Simulation summary

crystal  space group  theory  bulk elastic modulus [GPa]
HfTi2C  P63/mmc  PET-OMAD-S (machine-learned potential)  121